With r2SCAN, we obtain for orthorhombic Au₃BaTl₃ in Pmmn a B0 of 46 GPa.

With LDA, we obtain for a neutral Pt vacancy (site 2 of 2) in Pt2Cu3Al4 in P2/m (36-atom cell) a DOS near EF (about ±0.4 eV) of 0.361 states/eV per atom.

With PBEsol, we obtain for the cubic Ga₂OTi₆ (1 1 1) surface in Fm-3m (18.5 Å slab) a surface energy per unit area of 2.4 J/m².

With HSE06, we obtain for the monoclinic Hf₂Ta₃ (0 0 1) surface in C2/m (8.7 Å slab) (remark: doubtful: it includes the strain energy of another functional's geometry) a surface energy per unit area of 2.2 J/m².

With SOGGA, we obtain for the tetragonal Cd₄S₅Sn (1 1 0) surface in I4/mmm (10.9 Å slab) (remark: doubtful: it includes the strain energy of another functional's geometry) a surface energy per unit area of 0.4 J/m².

Calculations on the orthorhombic NbPdSi (1 1 0) surface in Pnma (8.1 Å slab) with HSE06 (remark: doubtful: it includes the strain energy of another functional's geometry) yield a surface energy per unit area of 2.4 J/m².

Calculations on monoclinic Se₅Te₃VW₃ in Pm with rev-vdW-DF2 yield a DOS near EF (about ±0.4 eV) of 0.451 states/eV per atom.

Calculations on monoclinic Se₆Ti₂V in C2/m with rVV10 yield an average spacing between neighboring layers of 6.309 angstrom.

With LDA, we obtain for a substitutional indium impurity at the tin site in trigonal Al₃Ca₃Sn₂Zn in P31m (1 of 12 replaced) (remark: doubtful: it includes the strain energy of another functional's geometry) a substitution energy of 0.4 eV.

Calculations on the tetragonal TiW₄ (1 1 0) surface in I4/m (10.0 Å slab) with r²SCAN+rVV10 yield a surface energy per unit area of 4.4 J/m².

Calculations on the (010) surface of YZrSe3 in P21/m (3.8 Å film) with HISS yield a computed direct gap Eg,dir of 1.080 eV.

Calculations on tetragonal NiPdRh₈Ti₆ in I4/mmm with r2SCAN (remark: doubtful: the average over energy may be far from the value at the Fermi level itself, and can even change the other way) yield a DOS near EF (about ±0.4 eV) of 0.674 states/eV per atom.